First-principles data

According to DD-PBE0 on HSE06 geometries, aluminum on the silicon site next to boron on the silicon site in zincblende silicon carbide (3C polytype, charge -1, spin 1/2, about Cs symmetry, nucleus: C with 3 Si at 1.85 to 1.86 Å and 1 Al at 1.96 Å, 3.28 Å from the atom with the most spin, mean of 2 alike) has an isotropic ¹³C hyperfine coupling a of 4.52 MHz, an axial ¹³C hyperfine coupling b (A∥ = a + 2b) of 3.70 MHz and a net spin on the atom (in its Voronoi cell) of 0.032 electrons. According to r2SCAN on HSE06 geometries, a substitutional aluminum atom next to a substitutional beryllium atom in diamond (carbon) (charge +1, spin 1, about C3v symmetry, nucleus: C with 4 C at 1.52 to 1.55 Å, 1.52 Å from the atom with the most spin, mean of 6 alike) (remark: in a test radical the isotropic part was over 25% off the all-electron value) has an isotropic ¹³C hyperfine coupling a of -2.04 MHz and an axial ¹³C hyperfine coupling b (A∥ = a + 2b) of 1.81 MHz.